Computed values

TaW4MoN6 (P3m1), neutral W vacancy (site 4 of 4), 48-atom cell, from the pure elements / MACE-MPA-0 (machine-learned potential) / defect formation energy 0.53 eV
rhombohedral CdZn₅S₃Se₃ (No. 146), neutral Se vacancy defect (Vac_{Se}), 24-atom supercell, elemental reference states / SG4 / defect formation energy 2.72 eV
monoclinic RhTaO₄ (No. 13), neutral Cu interstitial (Cuᵢ), 48-atom supercell, elemental reference states / r²SCAN+D3(BJ)-ATM / defect formation energy 3.47 eV
Ba4Cu3O6Se (Im-3m), neutral O interstitial, 28-atom cell, from the pure elements / r2SCAN meta-GGA / defect formation energy -0.72 eV
MgCu2SnSe4 (I-42m), neutral Se vacancy, 32-atom cell, from the pure elements / PBEsol+D3 (remark: doubtful: it includes the strain energy of another functional's geometry) / defect formation energy 1.91 eV
orthorhombic NaNpCO₅ (No. 31), neutral O vacancy defect (Vac_{O}) (site 1 of 4), 32-atom supercell, elemental reference states / MACE-MPA-0 (machine-learned potential) / defect formation energy 4.74 eV
Zr4Co7Ge3Si3 (R3m), neutral Co vacancy (12-fold site), 34-atom cell, from the pure elements / r²SCAN+rVV10 (remark: doubtful: it includes the strain energy of another functional's geometry) / defect formation energy 1.88 eV
trigonal MgZn₅SeTe₅ (No. 156), neutral interstitial Mg (Mgᵢ), 36-atom supercell, elemental reference states / HSE06 hybrid DFT (remark: doubtful: it includes the strain energy of another functional's geometry) / defect formation energy 2.07 eV
PtSeTe (P3m1), neutral Se vacancy (site 4 of 5), 45-atom cell, from the pure elements / HSE06+D3(BJ) (remark: doubtful: it includes the strain energy of another functional's geometry) / defect formation energy 2.27 eV
rhombohedral Sc₄Ru₂NiGa (No. 166), neutral Ga vacancy defect (Vac_{Ga}), 32-atom supercell, elemental reference states / DFT (PBEsol) / defect formation energy 1.56 eV
hexagonal Ti₃Nb₂Ge₃ (No. 193), neutral Ge vacancy defect (Vac_{Ge}), 32-atom supercell, elemental reference states / DFT (PBEsol) / defect formation energy 3.90 eV
tetragonal Rh₅Ni₂ (No. 139), neutral Ni-on-Rh antisite (Ni_{Rh}) (site 1 of 3), Ni-rich environment, 35 atoms per supercell / optPBE-vdW (remark: doubtful: it includes the strain energy of another functional's geometry) / defect formation energy 0.03 eV